Calculated properties

* SiGe₅P₆, two-dimensional structure: PET-OMAD-S (machine-learned potential) formation energy 0.0 eV per atom
* Ti2CN (R-3m), neutral Ti vacancy (next to 6 C), 32-atom cell, from the pure elements: GGA-PBE formation energy 7.6 eV
* Ta (Im-3m), (001) surface, 6.6 Å film: GGA-PBE work function 3.9 eV; vs experimental value: work function = 4.15 eV (single crystal, (001) face)
* ScInGa₂O₆ (R3, no. 146): HSE calculated band gap 4.5 eV
* TiMoSi₄ (F222, no. 22), (110) surface, slab thickness = 8.2 Å: GGA-PBE density of states within about 0.2 eV of the Fermi level 0.524 states/eV per atom
* CuPt-ordered InP₀.₅As₀.₅, (112̄0) surface, slab thickness = 8.5 Å: GGA-PBE (remark: doubtful: it includes the strain energy of another functional's geometry) surface energy 0.5 J/m²
* ordered Cs₃OI₀.₅Cl₀.₅ (P6̄m2, no. 187): MACE-MPA-0 (machine-learned potential) volume 41 Å³ per atom
* Mn₂FeCo₃Ni₆ (Pmm2, no. 25), Li-on-Ni substitution (site 5 of 6), doped with 16.7% lithium: r²SCAN density of states within about 0.4 eV of the Fermi level 0.673 states/eV per atom, spin polarisation near the Fermi level -55.56 %, net spin moment of the cell 18.89 μB, largest spin moment on one atom 3.639 μB
* ordered W₀.₅Mo₀.₅O₃ (Imma, no. 74): LAK calculated band gap 0.6 eV
* ordered BiSb₀.₂₅As₀.₇₅ (R3m, no. 160): RPBE+D3 calculated band gap 0.0 eV
* LuSbO₃ (R3̄, no. 148): GGA-PBEsol lattice constant a 5.910 Å, lattice constant c 14.33 Å, density 7.925 g/cm³, mean distance to the nearest neighbour 2.090 Å, mean distance from Sb to its 3 nearest neighbours 2.070 Å
* tetradymite-type Sb2SeTe2 (R-3m), sheet, 1 layer: LDA electron affinity 4.3 eV
* IrGe (Pnma, no. 62), (001) surface, slab thickness = 9.4 Å: GGA-PBEsol (remark: doubtful: the average over energy may be far from the value at the Fermi level itself, and can even change the other way) density of states within about 0.2 eV of the Fermi level 0.439 states/eV per atom
* ordered CdTe₀.₇₅Se₀.₂₅ (P4̄3m, no. 215): GGA-PBE volume 35 Å³ per atom
* LaSiGeNbO₈ (I4̄m2, no. 119): LDA hole mass (harmonic mean over directions) 1.181 m_e, shear modulus (Hill average) 73.74 GPa, Young's modulus (Hill average) 197.0 GPa, elastic constant C11 368.6 GPa, elastic constant C12 64.85 GPa, elastic constant C13 137.4 GPa
* ordered SnMo₀.₅W₀.₅O₅ (Pm, no. 6): r²SCAN (remark: doubtful) lattice constant c 11.93 Å